First-principles data

DFT (PBEsol) gives wurtzite-structure Zn$_{0.67}$Mg$_{0.33}$O with 4.17% of its cation sites occupied by Sr (σ = 0, monodomain, single SQS configuration, Zn$_{30}$Mg$_{16}$Sr$_2$O$_{48}$) (remark: not checked against measurements) an e$_{33}$ of 1.45 C/m², an e$_{31}$ of -0.62 C/m², an e$_{15}$ of -0.46 C/m² and an e31,f of -1.46 C/m².

r2SCAN meta-GGA gives polar o-ZrO$_2$ with 3.12% of the cations replaced by Pb and 1.56% of the O sites left vacant as compensation (cell and ions relaxed to zero stress, single Zr$_{31}$PbO$_{63}$ SQS cell, single-domain state, 1 along the long axis, 3 along P measured from the fluorite phase) (remark: not checked against measurements) an e$_{33}$ of -1.35 C/m², an e$_{31}$ of -1.92 C/m², an e$_{32}$ of -2.00 C/m², an e$_{15}$ of -0.30 C/m² and an e$_{24}$ of 0.71 C/m².

r2SCAN meta-GGA predicts that wurtzite-structure GaN with 33.3% of its cation sites occupied by Y ((0001) monodomain film, in-plane biaxial strain +2%, a single quasi-random Ga$_{32}$Y$_{16}$N$_{48}$ configuration) (remark: not checked against measurements) has an e$_{33}$ of 2.10 C/m², an e$_{31}$ of -0.52 C/m², an e$_{15}$ of -0.21 C/m² and an e31,f of -1.62 C/m².

r2SCAN meta-GGA predicts that polar orthorhombic (Pca21) HfO2 with Ce on 9.38% of the cation sites (stress-free, one quasi-random Hf29Ce3O64 cell, single domain, axis 1 the long one and 3 along the polarization as counted from fluorite) (remark: not checked against measurements) has an e$_{33}$ of -1.40 C/m², an e$_{31}$ of -1.80 C/m², an e$_{32}$ of -1.40 C/m², an e$_{15}$ of -0.26 C/m² and an e$_{24}$ of 0.63 C/m².

DFT (PBEsol) predicts that Hf/C co-substituted wurtzite AlN (4.17% of cation sites Hf, 4.17% of anion sites C) (σ = 0, monodomain, single SQS configuration, Al$_{46}$Hf$_2$C$_2$N$_{46}$) (remark: not checked against measurements) has an e$_{33}$ of 2.06 C/m², an e$_{31}$ of -0.72 C/m², an e$_{15}$ of -0.30 C/m² and an e31,f of -1.41 C/m².

DFT-LDA predicts that ZrO$_2$ in the polar orthorhombic Pca2_1 structure with V replacing 12.5% of the cations and 3.12% of the cation sites left empty for charge compensation (cell and ions relaxed to zero stress, single Zr$_{27}$V$_4$O$_{64}$ SQS cell, single-domain state, 1 along the long axis, 3 along P measured from the fluorite phase) (remark: not checked against measurements) has an e$_{33}$ of -1.76 C/m², an e$_{31}$ of -1.49 C/m², an e$_{32}$ of -2.10 C/m², an e$_{15}$ of -0.20 C/m² and an e$_{24}$ of 0.93 C/m².

DFT (PBEsol) predicts that ZrO$_2$ in the polar orthorhombic Pca2_1 structure with Ta replacing 12.5% of the cations and 3.12% of the cation sites left empty for charge compensation (cell and ions relaxed to zero stress, single Zr$_{27}$Ta$_4$O$_{64}$ SQS cell, single-domain state, 1 along the long axis, 3 along P measured from the fluorite phase) (remark: not checked against measurements) has an e$_{33}$ of -1.77 C/m², an e$_{31}$ of -1.78 C/m², an e$_{32}$ of -1.78 C/m², an e$_{15}$ of -0.25 C/m² and an e$_{24}$ of 0.87 C/m².

r2SCAN meta-GGA predicts that polar orthorhombic (Pca21) Hf0.5Zr0.5O2 with Co on 3.12% of the cation sites and compensating vacancies on 1.56% of the O sites (stress-free, one quasi-random Zr16Hf15CoO63 cell, single domain, axis 1 the long one and 3 along the polarization as counted from fluorite) (remark: not checked against measurements) has an e$_{33}$ of -1.24 C/m², an e$_{31}$ of -1.73 C/m², an e$_{32}$ of -1.65 C/m², an e$_{15}$ of -0.28 C/m² and an e$_{24}$ of 0.65 C/m².

r2SCAN meta-GGA gives polar orthorhombic (Pca21) HfO2 with Ba on 3.12% of the cation sites and compensating vacancies on 1.56% of the O sites (stress-free, one quasi-random Hf31BaO63 cell, single domain, axis 1 the long one and 3 along the polarization as counted from fluorite) (remark: not checked against measurements) an e$_{33}$ of -1.29 C/m², an e$_{31}$ of -1.89 C/m², an e$_{32}$ of -1.62 C/m², an e$_{15}$ of -0.33 C/m² and an e$_{24}$ of 0.53 C/m².

DFT (PBEsol) predicts that polar orthorhombic (Pca21) Hf0.5Zr0.5O2 with Y on 6.25% of the cation sites, Ti on 3.12% of the cation sites and compensating vacancies on 1.56% of the O sites (stress-free, one quasi-random Zr15Hf14Y2TiO63 cell, single domain, axis 1 the long one and 3 along the polarization as counted from fluorite) (remark: not checked against measurements) has an e$_{33}$ of -1.20 C/m², an e$_{31}$ of -1.39 C/m², an e$_{32}$ of -1.42 C/m², an e$_{15}$ of -0.15 C/m² and an e$_{24}$ of 0.76 C/m².

DFT-LDA predicts that wurtzite-type AlN with Sc substituting 16.7% of the cations in c-axis-oriented columns (fully relaxed Al$_{40}$Sc$_8$N$_{48}$ supercell, single-domain) has an e$_{33}$ of 2.18 C/m², an e$_{31}$ of -0.75 C/m², an e$_{15}$ of -0.32 C/m² and an e31,f of -1.74 C/m².

r2SCAN+rVV10 gives polar orthorhombic (Pca21) Hf0.5Zr0.5O2 with Al on 6.25% of the cation sites and compensating vacancies on 1.56% of the O sites ((001) film at -2% biaxial strain, one quasi-random Hf15Zr15Al2O63 cell, single domain, axis 1 the long one and 3 along the polarization as counted from fluorite) (remark: not checked against measurements) an e$_{33}$ of -0.63 C/m², an e$_{31}$ of -0.76 C/m², an e$_{32}$ of -1.50 C/m², an e$_{15}$ of -0.06 C/m² and an e$_{24}$ of 0.97 C/m².

DFT-LDA predicts that (Ca, Zr)-codoped w-AlN with Ca on 25% and Zr on 25% of cation sites (σ = 0, monodomain, single SQS configuration, Al$_{24}$Ca$_{12}$Zr$_{12}$N$_{48}$) (remark: not checked against measurements) has an e$_{33}$ of 3.29 C/m², an e$_{31}$ of -0.52 C/m², an e$_{15}$ of -0.31 C/m² and an e31,f of -3.31 C/m².

DFT-LDA gives wurtzite-structure AlN with 16.7% of its cation sites occupied by Lu ((0001) monodomain film, in-plane biaxial strain 0%, a single quasi-random Al$_{40}$Lu$_8$N$_{48}$ configuration) (remark: not checked against measurements) an e$_{33}$ of 2.01 C/m², an e$_{31}$ of -0.75 C/m², an e$_{15}$ of -0.35 C/m² and an e31,f of -1.68 C/m².

r2SCAN+rVV10 predicts that polar o-ZrO$_2$ with 6.25% of the cations replaced by Y and 1.56% of the O sites left vacant as compensation (biaxially strained (-2%) (001) film, one Zr$_{30}$Y$_2$O$_{63}$ special quasi-random supercell, monodomain state, direction 1 the long axis and direction 3 the polar axis, with P measured from fluorite) (remark: not checked against measurements; functionals disagree widely) has an e$_{33}$ of -0.95 C/m².

r2SCAN+rVV10 gives wurtzite-structure GaN with 16.7% of its cation sites occupied by Sc ((0001) monodomain film, in-plane biaxial strain -1%, a single quasi-random Ga$_{40}$Sc$_8$N$_{48}$ configuration) (remark: not checked against measurements) an e$_{33}$ of 0.98 C/m², an e$_{31}$ of -0.56 C/m², an e$_{15}$ of -0.35 C/m² and an e31,f of -0.92 C/m².

DFT-LDA gives Pca2₁ ZrO$_2$ (film orientation (011), biaxial strain -3%, domain state: single, tensor axes: 1 = long axis, 3 = P direction from the fluorite reference) (remark: not checked against measurements) an e$_{33}$ of -2.57 C/m², an e$_{31}$ of -0.58 C/m², an e$_{32}$ of -1.65 C/m², an e$_{15}$ of 0.05 C/m² and an e$_{24}$ of 1.08 C/m².

DFT-LDA predicts that wurtzite AlN with Ca on 8.33% of the cation sites and Ti on 8.33% of the cation sites ((0001) film at +2% biaxial strain, one quasi-random Al40Ca4Ti4N48 cell, single domain) (remark: not checked against measurements) has an e$_{33}$ of 2.43 C/m², an e$_{31}$ of -0.55 C/m², an e$_{15}$ of -0.22 C/m² and an e31,f of -1.82 C/m².

r2SCAN+rVV10 gives polar orthorhombic (Pca21) Hf0.25Zr0.75O2 with Gd on 12.5% of the cation sites and compensating vacancies on 3.12% of the O sites (stress-free, one quasi-random Zr21Hf7Gd4O62 cell, single domain, axis 1 the long one and 3 along the polarization as counted from fluorite) (remark: not checked against measurements; the polar phase is strongly distorted; a more distorted form of the stress-free polar phase is lower; linear only in small strains; functionals disagree widely) an e$_{33}$ of -1.14 C/m².

r2SCAN+rVV10 gives polar o-HfO$_2$ co-doped with cation-site Ta (12.5%) and anion-site N (6.25%) (cell and ions relaxed to zero stress, single Hf$_{28}$Ta$_4$O$_{60}$N$_4$ SQS cell, single-domain state, 1 along the long axis, 3 along P measured from the fluorite phase) (remark: not checked against measurements) an e$_{33}$ of -1.21 C/m², an e$_{31}$ of -1.84 C/m², an e$_{32}$ of -1.52 C/m², an e$_{15}$ of -0.32 C/m² and an e$_{24}$ of 0.69 C/m².

DFT (PBEsol) predicts that polar o-HfO$_2$ with 3.12% of the cations replaced by Sr and 1.56% of the O sites left vacant as compensation (biaxially strained (-1%) (001) film, one Hf$_{31}$SrO$_{63}$ special quasi-random supercell, monodomain state, direction 1 the long axis and direction 3 the polar axis, with P measured from fluorite) (remark: not checked against measurements) has an e$_{33}$ of -1.05 C/m², an e$_{31}$ of -1.06 C/m², an e$_{32}$ of -1.46 C/m², an e$_{15}$ of -0.12 C/m² and an e$_{24}$ of 0.66 C/m².

HSE06 hybrid DFT predicts that Mg/O co-substituted wurtzite GaN (4.17% of cation sites Mg, 4.17% of anion sites O) (σ = 0, monodomain, single SQS configuration, Ga$_{46}$Mg$_2$N$_{46}$O$_2$) (remark: not checked against measurements) has an e$_{33}$ of 0.81 C/m², an e$_{31}$ of -0.43 C/m², an e$_{15}$ of -0.30 C/m² and an e31,f of -0.64 C/m².

r2SCAN meta-GGA predicts that (Ca, V)-codoped w-AlN with Ca on 33.3% and V on 16.7% of cation sites (σ = 0, monodomain, single SQS configuration, Al$_{24}$Ca$_{16}$V$_8$N$_{48}$) (remark: not checked against measurements) has an e$_{33}$ of 0.63 C/m², an e$_{31}$ of -0.67 C/m², an e$_{15}$ of -0.31 C/m² and an e31,f of -0.94 C/m².

r2SCAN meta-GGA gives wurtzite-structure GaN with 41.7% of its cation sites occupied by Sc ((0001) monodomain film, in-plane biaxial strain +3%, a single quasi-random Ga$_{28}$Sc$_{20}$N$_{48}$ configuration) (remark: not checked against measurements) an e$_{33}$ of 3.19 C/m², an e$_{31}$ of -0.43 C/m², an e$_{15}$ of -0.06 C/m² and an e31,f of -3.07 C/m².

DFT (PBEsol) predicts that wurtzite GaN with Y on 8.33% of the cation sites ((0001) film at 0% biaxial strain, one quasi-random Ga44Y4N48 cell, single domain) (remark: not checked against measurements) has an e$_{33}$ of 1.10 C/m², an e$_{31}$ of -0.50 C/m², an e$_{15}$ of -0.30 C/m² and an e31,f of -0.87 C/m².

DFT-LDA gives polar orthorhombic (Pca21) ZrO2 with Y on 12.5% of the cation sites and compensating vacancies on 3.12% of the O sites ((001) film at +2% biaxial strain, one quasi-random Zr28Y4O62 cell, single domain, axis 1 the long one and 3 along the polarization as counted from fluorite) (remark: not checked against measurements; a more distorted form of the stress-free polar phase is lower) an e$_{33}$ of -1.77 C/m², an e$_{31}$ of -1.02 C/m², an e$_{32}$ of -1.23 C/m², an e$_{15}$ of -0.14 C/m² and an e$_{24}$ of 0.64 C/m².

DFT (PBEsol) gives wurtzite ZnO with Ca on 25% of the cation sites (stress-free, one quasi-random Zn36Ca12O48 cell, single domain) (remark: not checked against measurements) an e$_{33}$ of 1.72 C/m², an e$_{31}$ of -0.61 C/m², an e$_{15}$ of -0.42 C/m² and an e31,f of -1.87 C/m².

DFT-LDA predicts that polar orthorhombic (Pca21) ZrO2 with Mg on 3.12% of the cation sites and compensating vacancies on 1.56% of the O sites ((111) film at -3% biaxial strain, one quasi-random Zr31MgO63 cell, single domain, axis 1 the long one and 3 along the polarization as counted from fluorite) (remark: not checked against measurements) has an e$_{33}$ of -3.04 C/m², an e$_{31}$ of -0.67 C/m², an e$_{32}$ of -2.23 C/m², an e$_{15}$ of -0.08 C/m² and an e$_{24}$ of 0.84 C/m².

r2SCAN+rVV10 gives polar o-HfO$_2$ co-doped with cation-site Al (3.12%) and anion-site F (1.56%) (cell and ions relaxed to zero stress, single Hf$_{31}$AlO$_{63}$F SQS cell, single-domain state, 1 along the long axis, 3 along P measured from the fluorite phase) (remark: not checked against measurements) an e$_{33}$ of -1.42 C/m², an e$_{31}$ of -1.84 C/m², an e$_{32}$ of -1.53 C/m², an e$_{15}$ of -0.32 C/m² and an e$_{24}$ of 0.59 C/m².

r2SCAN meta-GGA gives polar o-ZrO$_2$ with 18.8% of the cations replaced by Yb and 4.69% of the O sites left vacant as compensation (cell and ions relaxed to zero stress, single Zr$_{26}$Yb$_6$O$_{61}$ SQS cell, single-domain state, 1 along the long axis, 3 along P measured from the fluorite phase) (remark: not checked against measurements; the polar phase is strongly distorted; functionals disagree widely) an e$_{33}$ of 0.24 C/m².

DFT (PBEsol) predicts that Ca/O co-substituted wurtzite Al$_{0.75}$Sc$_{0.25}$N (2.08% of cation sites Ca, 2.08% of anion sites O) (σ = 0, monodomain, single SQS configuration, Al$_{35}$Sc$_{12}$CaN$_{47}$O) (remark: not checked against measurements) has an e$_{33}$ of 2.41 C/m², an e$_{31}$ of -0.75 C/m², an e$_{15}$ of -0.31 C/m² and an e31,f of -2.16 C/m².

HSE06 hybrid DFT predicts that wurtzite-structure ZnO with 66.7% of its cation sites occupied by Mg (σ = 0, monodomain, single SQS configuration, Mg$_{32}$Zn$_{16}$O$_{48}$) (remark: not checked against measurements) has an e$_{33}$ of 1.53 C/m², an e$_{31}$ of -0.62 C/m², an e$_{15}$ of -0.41 C/m² and an e31,f of -1.49 C/m².